monoclinic Cu2Al4Te7 (C2, #5) by r2SCAN+rVV10 -> crystallographic density Dx 5.01 g cm⁻³, E_hull (compound itself excluded from the hull) -3 meV/atom, cohesion energy 3.59 eV/atom
cubic Cs2TlLuF6 (Fm-3m, #225) by HSE06 -> calculated direct gap Eg^dir 6.23 eV
monoclinic BeHF (P21/c, #14) by HSE06 -> calculated electronic band gap 6.94 eV
Hf2Ta2O9 (P-1) by r2SCAN -> crystallographic density Dx 10.78 g cm⁻³, E_hull (compound itself excluded from the hull) 17 meV/atom, cohesion energy 7.57 eV/atom
Sr2I3 (P63mc) by r2SCAN+rVV10 -> crystallographic density Dx 4.66 g cm⁻³, E_hull (compound itself excluded from the hull) 10 meV/atom, cohesion energy 3.39 eV/atom
monoclinic TaMoO4 (P21/c, #14) by r2SCAN+U -> formation energy -2.72 eV/atom
monoclinic NaLiTiO3 (C2, #5) by HSE06 -> formation energy -2.60 eV/atom
orthorhombic SiNCl (Pca21, #29) by PBE -> mean atomic volume 19.9 Å3/atom